DFT results

Within LDA, BaSrZrRuO₆ (#8) (remark: doubtful) is found to have an excess enthalpy over a mechanical mixture of C2/m Ba₂ZrRuO₆ and C2/m Sr₂ZrRuO₆ of 4.086 meV/atom.